DFT results

compound, system, theory, remark, result
"In-Ga-Zn oxide (amorphous, 2:3:1 metal atomic ratio)", "O atom (neighbours Ga at 1.90 Å (which has 5 O), Ga at 1.98 Å (4 O), In at 2.11 Å (5 O), Zn at 2.20 Å (5 O); 2.47 Å from the defect) at an O vacancy (charge 0; the missing O was bonded to 2 In and 2 Ga; nearest metals Ga at 1.6 Å, In at 1.8 Å, In at 2.5 Å, Ga at 2.8 Å and Zn at 2.9 Å)", r²SCAN, such values missed their lab check; a learned potential made the glass, nuclear quadrupole coupling constant C_Q of ¹⁷O 4.79 MHz; η_Q 0.65
amorphous In-Zn oxide (In:Zn = 1:1), "O atom (neighbours In at 2.07 Å (which has 5 O), In at 2.21 Å (6 O), In at 2.26 Å (6 O), In at 2.51 Å (5 O); 2.67 Å from the defect) at an O vacancy (charge 0; the missing O was bonded to 4 In; nearest metals In at 1.4 Å, In at 2.0 Å, In at 2.4 Å, In at 2.5 Å and Zn at 3.3 Å)", HSE06 on r²SCAN geometries, such values missed their lab check; a learned potential made the glass, nuclear quadrupole coupling constant C_Q of ¹⁷O -2.92 MHz; η_Q 0.46
amorphous Ga-Zn oxide (Ga:Zn = 1:2), "O atom (bonded to 2 Ga and 2 Zn at 1.83 to 2.15 Å), defect-free, quenched sample 5", r²SCAN, such values missed their lab check; a learned potential made the glass, nuclear quadrupole coupling constant C_Q of ¹⁷O 2.72 MHz; η_Q 0.46
amorphous In-Ga mixed oxide with a molar In-to-Ga ratio of 2:1, "O atom (bonded to 3 In and 1 Ga at 2.00 to 2.22 Å), defect-free, quenched sample 5", r²SCAN, such values missed their lab check; a learned potential made the glass, nuclear quadrupole coupling constant C_Q of ¹⁷O -2.06 MHz; η_Q 0.21
amorphous In-Ga-Zn oxide (In:Ga:Zn = 1:4:1), "O atom (bonded to 2 Ga and 2 Zn at 1.91 to 2.07 Å), defect-free, quenched sample 5", HSE06 on r²SCAN geometries, such values missed their lab check; a learned potential made the glass, nuclear quadrupole coupling constant C_Q of ¹⁷O 4.32 MHz
"In-Ga-Zn oxide (amorphous, 1:3:6 metal atomic ratio)", "O atom (neighbours Ga at 1.85 Å (which has 4 O), Ga at 1.86 Å (4 O), Zn at 1.95 Å (4 O); 3.64 Å from the defect) at an O vacancy holding two H (charge 0; as two H on metals; the missing O was bonded to 1 Ga and 3 Zn; nearest metals Ga at 1.6 Å, Zn at 2.1 Å, Zn at 2.2 Å, Zn at 2.7 Å and Zn at 3.4 Å)", LAK on r²SCAN geometries, such values missed their lab check; a learned potential made the glass, nuclear quadrupole coupling constant C_Q of ¹⁷O 5.54 MHz; η_Q 0.24
amorphous In-Ga mixed oxide with a molar In-to-Ga ratio of 1:5, "O atom (bonded to 1 In and 2 Ga; 2.74 Å from the defect) at interstitial H (charge +1; as a hydroxyl; nearest metals Ga at 2.4 Å, Ga at 2.5 Å, Ga at 2.6 Å, Ga at 2.8 Å and Ga at 3.1 Å)", LAK on r²SCAN geometries, such values missed their lab check; a learned potential made the glass; includes a lasting rearrangement of the glass, nuclear quadrupole coupling constant C_Q of ¹⁷O 5.98 MHz
amorphous In-Zn oxide (In:Zn = 2:1), "O atom (bonded to 2 In and 2 Zn; 3.57 Å from the defect) at interstitial H (charge +1; as a hydroxyl; nearest metals Zn at 2.4 Å, In at 2.6 Å, In at 2.8 Å, In at 2.9 Å and In at 3.0 Å)", LAK on r²SCAN geometries, such values missed their lab check; a learned potential made the glass; the structure isn't a minimum in HSE06, nuclear quadrupole coupling constant C_Q of ¹⁷O 1.74 MHz
amorphous In-Zn mixed oxide with a molar In-to-Zn ratio of 1:2, "O atom (bonded to 1 In and 2 Zn; to 1 In and 3 Zn without the defect; 1.48 Å from the defect) at interstitial H (charge +1; as a hydroxyl; nearest metals Zn at 2.3 Å, Zn at 2.4 Å, Zn at 2.5 Å, In at 2.6 Å and Zn at 2.7 Å)", r²SCAN, such values missed their lab check; a learned potential made the glass; includes a lasting rearrangement of the glass, nuclear quadrupole coupling constant C_Q of ¹⁷O 2.86 MHz; η_Q 0.47
amorphous Ga-Zn mixed oxide with a molar Ga-to-Zn ratio of 1:5, "O atom (bonded to 1 Ga and 3 Zn; to 1 Ga and 2 Zn without the defect; 2.70 Å from the defect) at interstitial H (charge -1; as H on metal; nearest metals Zn at 1.7 Å, Zn at 2.0 Å, Zn at 2.4 Å, Zn at 2.5 Å and Zn at 2.9 Å)", LAK on r²SCAN geometries, such values missed their lab check; a learned potential made the glass; usually not the lowest form at this charge, nuclear quadrupole coupling constant C_Q of ¹⁷O 3.06 MHz
non-crystalline InGaZnO4 formed by cooling at 270 kelvin per picosecond, "O atom (bonded to 1 In, 1 Ga and 2 Zn; 3.01 Å from the defect) at interstitial H (charge +1; as a hydroxyl; nearest metals Zn at 2.6 Å, In at 2.6 Å, In at 2.7 Å, Zn at 2.9 Å and Ga at 3.2 Å)", LAK on r²SCAN geometries, such values missed their lab check; a learned potential made the glass; includes a lasting rearrangement of the glass, nuclear quadrupole coupling constant C_Q of ¹⁷O -3.13 MHz
"In-Ga-Zn oxide (amorphous, 4:1:1 metal atomic ratio)", "O atom (bonded to 2 In, 1 Ga and 1 Zn; 3.67 Å from the defect) at an O vacancy (charge 0; the missing O was bonded to 2 In and 1 Ga; nearest metals Ga at 1.6 Å, In at 1.8 Å, In at 2.5 Å, In at 3.3 Å and In at 3.5 Å)", HSE06 on r²SCAN geometries, such values missed their lab check; a learned potential made the glass, nuclear quadrupole coupling constant C_Q of ¹⁷O -2.05 MHz
"In-Ga-Zn oxide (amorphous, 2:1:2 metal atomic ratio)", "O atom (of a hydroxyl; neighbours Zn at 2.03 Å (which has 5 O), Zn at 2.20 Å (4 O), In at 2.28 Å (5 O); H at 0.968 Å; 0.97 Å from the defect) at interstitial H (charge +1; as a hydroxyl; nearest metals Zn at 2.5 Å, Zn at 2.6 Å, In at 2.8 Å, In at 2.8 Å and In at 3.2 Å)", r²SCAN, such values missed their lab check; a learned potential made the glass; includes a lasting rearrangement of the glass, nuclear quadrupole coupling constant C_Q of ¹⁷O -5.92 MHz; η_Q 0.51
"In-Ga-Zn oxide (amorphous, 1:2:1 metal atomic ratio)", "O atom (bonded to 1 In and 2 Ga; 2.81 Å from the defect) at an O vacancy (charge 0; the missing O was bonded to 1 In, 1 Ga and 1 Zn; nearest metals In at 1.3 Å, Ga at 1.7 Å, Zn at 3.2 Å, In at 3.4 Å and Zn at 3.5 Å)", HSE06 on r²SCAN geometries, such values missed their lab check; a learned potential made the glass; includes a lasting rearrangement of the glass, nuclear quadrupole coupling constant C_Q of ¹⁷O 6.40 MHz
"In-Ga-Zn oxide (amorphous, 1:1:2 metal atomic ratio)", "O atom (bonded to 1 In, 1 Ga and 1 Zn at 1.85 to 2.26 Å), defect-free, quenched sample 7", r²SCAN, such values missed their lab check; a learned potential made the glass, nuclear quadrupole coupling constant C_Q of ¹⁷O 4.51 MHz; η_Q 0.09
amorphous In-Zn oxide (In:Zn = 1:3), "O atom (bonded to 4 Zn; 3.02 Å from the defect) at an O vacancy holding two H (charge +2; as one H on metal and a hydroxyl; the missing O was bonded to 1 In and 3 Zn; nearest metals In at 1.9 Å, Zn at 2.2 Å, Zn at 2.2 Å, Zn at 2.3 Å and In at 3.3 Å)", HSE06 on r²SCAN geometries, such values missed their lab check; a learned potential made the glass, nuclear quadrupole coupling constant C_Q of ¹⁷O 2.20 MHz